DFT results

At the r2SCAN+rVV10 level, the (0001) surface plane of RbTmS₂ (rubidium thulium sulfide) in R3̄m (outermost layer half a plane of Rb, subsurface S, from the bulk band edges) (remark: The ionisation energy lies outside the usual range, so it may be wrong; 4f levels left out) shows an E_vac − E_VBM of 1.69 eV.

According to HSE06, a Cd₂GeSiP₄(110) slab in I4̄ (outermost layer P, subsurface CdGe, from the bulk band edges) has an E_vac − E_VBM of 5.69 eV.

At the HSE06 level, the (110) surface of Ba3S4I2 in C2/c (ending in I over S, from the bulk band edges) shows an E_vac − E_VBM of 5.93 eV.

At the HSE06 level, a GdCsSiS₄(011) slab in P2₁2₁2₁ (outermost layer half a plane of S, subsurface half a plane of Gd, S, Si, half a plane of S and S, from the bulk band edges) shows an E_vac − E_VBM of 6.43 eV.

At the r²SCAN level, the (001) surface plane of GaTi₂V₂Se₈ (gallium titanium vanadium selenide) in Imm2 (outermost layer 2 Se, subsurface 2 Se and 2 V, from the bulk band edges) shows an E_vac − E_VBM of 5.50 eV.

At the r2SCAN+U level, the (131) surface plane of Mg₅NiO₆ (magnesium nickel oxide) in C2/m (outermost layer Mg₅NiO₆, subsurface Mg₅NiO₆, from the bulk band edges) shows an E_vac − E_VBM of 5.17 eV.

According to r2SCAN+rVV10, the (101) surface plane of Ba₂HfS₄ (barium hafnium sulfide) in I4/mmm (outermost layer half a plane of S, subsurface Ba, from the bulk band edges) has an E_vac − E_VBM of 4.90 eV.

At the HSE06 level, a SnHgAg₂Se₂S₂(100) slab in C2 (outermost layer Ag, subsurface Se, from the bulk band edges) shows an E_vac − E_VBM of 5.59 eV.

According to HSE06, the (010) surface of CrCl2 in Pnnm (ending in Cl over Cr, from the bulk band edges) has an E_vac − E_VBM of 7.03 eV.

At the r²SCAN level, the (130) surface plane of LiO₃ (lithium oxide) in Imm2 (outermost layer O, subsurface LiO, from the bulk band edges) shows an E_vac − E_VBM of 6.97 eV.

According to r²SCAN, the (10-11) surface of CaZn2F6 in P-31m (ending in F over F and Zn, from the bulk band edges) has an E_vac − E_VBM of 8.46 eV.

According to HSE06, the (100) surface plane of Bi₂WO₆ (bismuth tungsten oxide) in Aea2 (outermost layer half a plane of O, subsurface O, Bi, W, Bi, O and 4 O, from the bulk band edges) has an E_vac − E_VBM of 7.55 eV.

At the r²SCAN level, the (001) surface plane of KPrF₄ (potassium praseodymium fluoride) in Pnma (outermost layer K, subsurface F, from the bulk band edges) (remark: 4f levels left out) shows an E_vac − E_VBM of 7.14 eV.

According to r2SCAN+U, a V₂SiO₄(100) slab in Pnma (outermost layer V, subsurface 2 O, from the bulk band edges) has an E_vac − E_VBM of 3.11 eV.

At the r2SCAN+U level, the (112̄) surface plane of CaWF₅ (calcium tungsten fluoride) in C2/c (outermost layer 2 F, subsurface F, from the bulk band edges) shows an E_vac − E_VBM of 5.85 eV.

At the r2SCAN+U level, the (110) surface of Ba2TiVO6 in I4/mmm (ending in Ba2O2 over TiVO4, from the bulk band edges) shows an E_vac − E_VBM of 2.16 eV.

At the HSE06 level, the (111) surface plane of Zn₂Ti₃O₈ (zinc titanium oxide) in C2/m (outermost layer O, subsurface O and Ti, from the bulk band edges) shows an E_vac − E_VBM of 8.12 eV.

At the r2SCAN+U level, a Co₂B₂O₅(011̄) slab in P1̄ (outermost layer O, subsurface Co, from the bulk band edges) shows an E_vac − E_VBM of 6.45 eV.

At the HSE06 level, a PtP₂S₆(001) slab in C2 (outermost layer 3 S, subsurface P, from the bulk band edges) shows an E_vac − E_VBM of 6.74 eV.

At the HSE06 level, the (101) surface plane of Ag₂Cu₂O₃ (silver copper oxide) in I4₁/amd (outermost layer 2 O, subsurface AgCu₃, from the bulk band edges) shows an E_vac − E_VBM of 6.45 eV.

According to HSE06, a BaSi₂O₅(210) slab in Pnma (outermost layer half a plane of O, subsurface O and Ba, from the bulk band edges) has an E_vac − E_VBM of 8.11 eV.

At the r²SCAN level, the (10-1) surface of α-SnF2 in C2/c (ending in F over Sn, from the bulk band edges) shows an E_vac − E_VBM of 5.53 eV.

At the HSE06 level, the (101̄4) surface plane of TlBiTe₂ (thallium bismuth telluride) in R3̄m (outermost layer Te, subsurface TlBi, from the bulk band edges) shows an E_vac − E_VBM of 4.74 eV.

According to HSE06, a low-temperature 4H-MnSrO₃(010) slab (outermost layer half a plane of Sr₂O₂, subsurface 2 O, from the bulk band edges) has an E_vac − E_VBM of 5.69 eV.